DFT results

According to PBEsol ΔSCF on r²SCAN+rVV10 geometries, a surface Zn atom (bonded to 4 O; 1.3 Å below the adsorbate-free surface's top heavy atom; one of 2 alike) beside the adsorbed product of the step O-H* + InCp → O-In* + CpH on hydroxylated wurtzite ZnO(0001), with 5.6 bridging OH per nm² (coverage 0.92 per nm²) (remark: its lab check passed, but had no case like this; the slab has an unscreened polarization field; the slab's own field lowers the top's lines by roughly 0.2 eV against the substrate's; the product may have lower forms) has a core-level Zn 2p3/2 binding-energy shift (relative to the substrate's own line) of 0.32 eV.